First-principles data

Na3MnCl6 [P21/c] was studied in r2SCAN+U, where its mean Bader effective charge QB of Na equals 0.89 e, its mean Bader effective charge QB of Mn equals 1.63 e and its mean Bader effective charge QB of Cl equals -0.72 e.

Within r2SCAN, SrMg16Al12 [R3m] is found to have a worst-axis resistivity scaling figure of merit ρ0 × λ of 23.4 ×10⁻¹⁶ Ω m².

ThReB₄ [Cmmm] was studied in r2SCAN, where its single-crystal elastic constant C11 equals 507 GPa, its single-crystal elastic constant C12 equals 97.0 GPa, its single-crystal elastic constant C13 equals 128 GPa, its single-crystal elastic constant C22 equals 512 GPa, its single-crystal elastic constant C23 equals 139 GPa and its single-crystal elastic constant C33 equals 460 GPa.

Within r2SCAN, MgFe2Rh4Al [P4/mmm] is found to have an unscreened Drude plasma energy of 4.02 eV, an absorptance averaged over the solar spectrum in the opaque limit of 43 %, a visible light transmission (VLT) through a 10 nm film of 15 % and a mean interband ε″ (800–2500 nm) of 20.